DFT results

r²SCANh gives MgCdZn2Te4 (Amm2) a calculated band gap of 2.2 eV.

hybrid DFT (HSE06) predicts that V10CoNi (C2/m) has a volume of 12 Å³/atom.

DFT (r2SCAN) predicts that AuPdSi₂Sr (I4̄m2) (remark: without LO-TO splitting) has a top optical phonon of 340 cm-1.

MACE-MPA-0 (machine-learned potential) gives CuGa₃P₂Se₂ (P4̄m2) an energy of formation of -0.5 eV/atom.

PET-MAD-S 1.6 (machine-learned potential) predicts that Ca₃SeTe₂ (Immm) (remark: without LO-TO splitting) has a top optical phonon of 193 cm-1.

mTASK predicts that HfPRh (F4̄3m) has a hole mass (harmonic mean over directions) of 0.264 m_e.

PET-OMat-S (machine-learned potential) gives Al₅InP₆ (R3) (cell parameters taken from InGa₅P₆) a lowest optical phonon at the zone centre (negative if imaginary) of 83.97 cm⁻¹.

DFT (r2SCAN) predicts that CoCu₅ (P4/mmm) has an energy of formation of 0.1 eV/atom.

LDA (VWN) gives BeTe (R3̄m) a calculated band gap of 1.8 eV. When BeTe (zinc blende, F-43m) is measured, the band gap is 2.8 eV (300 K, indirect, optical reflection).

B3PW91 predicts that CuHgInTe₃ (Cm) has a calculated smallest direct gap of 0.744 eV.

hybrid DFT (HSE06) predicts that C₃NbTa₂ (C2/m) has a calculated band gap of 0.0 eV.

rVV10 gives ordered Sn₀.₅Ge₀.₅O (P4mm) a volume of 17 Å³/atom.

DFT-PBEsol predicts that BrCsF₂ (R3̄m) ((0001)-plane biaxial strain: +1.5%) (remark: without LO-TO splitting) has a top optical phonon of 451 cm-1.

mBEEF predicts that La2Co2O3S2 (I4/mmm) (remark: not the ground state) has a net moment of 0.7 μB/atom.

DFT (r2SCAN) gives HfLu₂O₅ (Cmcm) a mean electron mass of 0.47 m_e.

hybrid DFT (HSE06) predicts that GeLi₂PbS₂Se₂ (Fmm2) has a lattice constant a of 9.315 Å, a lattice constant b of 9.572 Å, a lattice constant c of 8.007 Å, a density of 4.799 g/cm³ and a mean distance to the nearest neighbour of 2.432 Å.

DFT-PBEsol gives CSiSn₆ (P3m1) a lowest optical phonon at the zone centre (negative if imaginary) of 22.67 cm⁻¹.

r²SCAN+D3(BJ) gives S₂Se₃TeV₃ (Cm) a density of 5.286 g/cm³, a mean distance to the nearest neighbour of 2.434 Å, a lattice constant a of 17.20 Å, a lattice constant b of 3.318 Å, a lattice constant c of 6.668 Å and a β of the conventional cell of 106.3 °.

MS-PBEl predicts that InPd₃ (Pmm2) has a density of states within about 0.2 eV of the Fermi level of 0.518 states/eV per atom and a mean Fermi velocity of 4.181 10⁵ m/s.

DFT-PBEsol predicts that BaPd2Sn (C2/m) has a density of states within about 0.4 eV of the Fermi level of 0.581 states/eV per atom.

GFN1-xTB (tight binding) gives CGe₃Si₂ (Imm2) ((001)-plane biaxial strain: +0.5%) a density of states within about 0.2 eV of the Fermi level of 0.027 states/eV per atom, an energy relative to the unstrained cell of 0.374 meV/atom and a mean in-plane stress, positive in tension of 0.650 GPa.

DFT (LDA) gives In₄N₂PSb (P4̄m2) an energy of formation of 0.0 eV/atom.

DFT-PBEsol predicts that AuV (Pmma) (cell parameters taken from VPt) has a lowest optical phonon at the zone centre (negative if imaginary) of 92.47 cm⁻¹.

hybrid DFT (HSE06) gives ordered Cd₀.₂Zn₀.₈S₀.₈Se₀.₂ (Imm2) (cell parameters taken from MgZn₄S₄Se) a calculated band gap of 2.8 eV.

HSE06+D3(BJ) predicts that AlTe (P6₃/mmc) has a density of states within about 0.2 eV of the Fermi level of 0.317 states/eV per atom and a mean Fermi velocity of 7.615 10⁵ m/s.

PET-OMAD-S+D3(BJ) (machine-learned potential) predicts that HfS₃Se₃Sn₂ (P3m1) has a volume of 22 Å³/atom.

N12 predicts that BeOsPb (I4mm) (remark: without LO-TO splitting) has a top optical phonon of 462 cm-1.

r²SCAN+D3(BJ) gives 1T-S₂Ta a lowest optical phonon at the zone centre (negative if imaginary) of 223.8 cm⁻¹.

revPBE0 gives AlAs₂B₄P₃ (R3m) (6 GPa) a volume of 14 Å³/atom.

OFR2 gives CuMgPdY (F4̄3m) a volume of 18 Å³/atom.

DFT (LDA) gives In2Ga2NSb3 (P3m1) an energy of formation of 0.1 eV/atom.

vdW-DF2 gives trigonal Se ((101̄0)-plane biaxial strain: -0.75%) an energy relative to the unstrained cell of 0.470 meV/atom and a mean in-plane stress, positive in tension of -0.304 GPa.